Computed values

DFT-HSE06 gives W_Ga-H complex near the a-SiO2/a-InGaZnO4 interface (distance from interface 1 into the amorphous InGaZnO4: 0.3 Å) (remark: one site in one model; the passivant doesn't stay bonded at the defect; its depth differs with its charge; not checked against measurements) a binding energy (positive if bound) relative to interstitial H 6.0 Å into the amorphous InGaZnO4 (Fermi level at the CBM of amorphous InGaZnO4) of 0.32 eV.